Simulation summary

According to LDA, Au3TaSe2S2 [Cmm2] (remark: doubtful: it includes the strain energy of another functional's geometry) has a ΔH_mix relative to Au3TaSe4 (P-43m) and Au3TaS4 (P-43m) of -5.330 meV per atom.